Ti4Pd4Zn [I4/mmm, #139], (001) face, 7.6 Å thick film by HSE06 hybrid DFT (remark: doubtful: it includes the strain energy of another functional's geometry) → surface energy σ 1.89 J m-2
CsPbBiCl6 [P312, #149], (11-20) face, 3.7 Å thick film by DFT (PBEsol) → surface energy σ 0.18 J m-2